First-principles data

Task: estimate the DFT (r2SCAN) result for Hf₂PtSe₃STe₂ (Cm) (remark: doubtful: it includes the strain energy of another functional's geometry).
Answer: ΔEf -0.99 eV/atom